Simulation summary

Compound  Symmetry  System  Method  Position of the strongest Raman peak between 150 and 450 cm⁻¹ (HSE06) [1/cm]  HSE06-calculated scattering efficiency S of the strongest Raman band in the 150–450 cm⁻¹ region [10⁻⁹ per cm and steradian]  Total Raman dS/dΩ (HSE06, non-LO modes, 150–450 cm⁻¹) [10⁻⁹ per cm and steradian]  Raman area ratio A_peak/A_total (strongest peak within 150–450 cm⁻¹ over full spectrum, HSE06) [%]  Highest Γ-point phonon frequency without LO–TO splitting (HSE06) [1/cm]
tetragonal K2ZnGeSe4  I-42m, tetragonal  window: 150 450  HSE  207  1693.3  2660.9  49  292